Computed values

formula & system & theory & remark & ¹⁷⁷Hf principal hyperfine coupling constant (smallest in magnitude) [MHz] & hafnium-177 hyperfine interaction tensor eigenvalue with the middle absolute value [MHz] & largest-magnitude principal value of the ¹⁷⁷Hf hyperfine tensor [MHz] \\
\hline
ferroelectric orthorhombic hafnium dioxide & Mg substituting for Hf, charge -1, spin 1/2, about C1 symmetry, nucleus: Hf with 7 O at 2.02 to 2.26 Å, 2.26 Å from the atom with the most spin & HSE06 hybrid DFT & this charge is never the stable one; the electron may be partly the host's own; the isotropic part lacks core polarization & -14.1 & -15.1 & -16.7 \\